crystal  system  functional  remark  result
bare (0001) face of ruthenium  reaction Ru(tmm)(CO)3 → Ru(tmm)(CO)2* + CO* (Ru(tmm)(CO)3 = tricarbonyl(trimethylenemethane)ruthenium) at a full inhibitor layer of 1,2-ethanedithiol (bound by ethanedithiol → C2H5S2* + ½ H2; 3.2 per nm²), cell footprint 1.57 nm², gas pressure set to 10 Pa  transition-state theory on r2SCAN+rVV10  not checked against measurements; from a constrained structure, not a true saddle; the inhibitors move aside, over an unknown barrier; the product can fall back, so it assumes a further step that takes 1 s; the top may be a constrained point on the way into the layer; with estimated vibrations  log10 of the net rate per site in s⁻¹ at 150 °C, ignoring competing reactions 1.0; log10 of the net rate per site in s⁻¹ at 250 °C, ignoring competing reactions -1.9; log10 of the net rate per site in s⁻¹ at 350 °C, ignoring competing reactions -3.9
adsorbate-free amorphous HfO2  reaction Hf(MeCp)2Me(OMe) → Hf(MeCp)2(OMe)* + Me* (Hf(MeCp)2Me(OMe) = methoxo(methyl)bis(methylcyclopentadienyl)hafnium), cell footprint 1.19 nm², gas pressure set to 10 Pa  transition-state theory on r2SCAN+rVV10  this method missed its lab check on sticking probabilities; crowded by its periodic images; no saddle was found; one patch of a glass that a learned potential made; the adsorbed molecule has a nearly broken bond; the product can fall back, so it assumes a further step that takes 1 s  log10 of the net rate per site in s⁻¹ at 150 °C, ignoring competing reactions 4.1; log10 of the net rate per site in s⁻¹ at 250 °C, ignoring competing reactions 4.1; log10 of the net rate per site in s⁻¹ at 350 °C, ignoring competing reactions 4.0; log10 of the net rate per site in s⁻¹ at 450 °C, ignoring competing reactions 2.6
bare (111) face of copper  reaction Hf(OiPr)4 → C12H27HfO4* + H* (by C-H scission; Hf(OiPr)4 = tetraisopropoxohafnium) at a full inhibitor layer of acetic acid (bound by AcOH → C2H3O2* + ½ H2; 6.7 per nm²), cell footprint 1.48 nm², gas pressure set to 10 Pa  transition-state theory on rev-vdW-DF2//r2SCAN+rVV10  not checked against measurements; a product has no bond to the surface, and might desorb; assumes that the H is carried off; the inhibitors move aside, over an unknown barrier; with estimated vibrations  log10 of the net rate per site in s⁻¹ at 150 °C, ignoring competing reactions -29.5; log10 of the net rate per site in s⁻¹ at 250 °C, ignoring competing reactions -24.6; log10 of the net rate per site in s⁻¹ at 350 °C, ignoring competing reactions -21.2
amorphous SiO2 with 4.1 OH per nm²  reaction O-[C6H15Si]* + Ru(EtCp)2 → O-Ru(EtCp)* + [C6H15Si]EtCp (Ru(EtCp)2 = bis(ethylcyclopentadienyl)ruthenium) at a full inhibitor layer of (tert-butyl)(dimethylamino)dimethylsilane (bound by SiMe2(tBu)(NMe2) + H* → SiC6H15* + C2H7N; 2.1 per nm²), less one molecule per cell,, 1.45 nm² cell, gas at 10 Pa  transition-state theory on rev-vdW-DF2//r2SCAN+rVV10  not checked against measurements; from a constrained structure, not a true saddle; one patch of a glass that a learned potential made; the final products' energy is unknown; the slab has a lower form; with estimated vibrations  log10 of the net rate per site in s⁻¹ at 150 °C, ignoring competing reactions -55.2; log10 of the net rate per site in s⁻¹ at 250 °C, ignoring competing reactions -45.3; log10 of the net rate per site in s⁻¹ at 350 °C, ignoring competing reactions -38.5
bare TiN(100) slab  reaction [C2H5S2]* + MoCl5 → Cl* + [C2H5S2]MoCl4* at a full inhibitor layer of 1,2-ethanedithiol (bound by ethanedithiol → C2H5S2* + ½ H2; 3.4 per nm²), less one molecule per cell,, cell footprint 1.78 nm², gas pressure set to 10 Pa  transition-state theory on optB88-vdW//r2SCAN+rVV10  not checked against measurements; from a constrained structure, not a true saddle; in the adsorbed product the ligand only bridges to the surface; no saddle was found; other bonds change too; the product can fall back, so it assumes a further step that takes 1 s; the reference layer relaxed to a lower form; with estimated vibrations  log10 of the net rate per site in s⁻¹ at 250 °C, ignoring competing reactions 1.5; log10 of the net rate per site in s⁻¹ at 400 °C, ignoring competing reactions 1.2; log10 of the net rate per site in s⁻¹ at 550 °C, ignoring competing reactions 1.0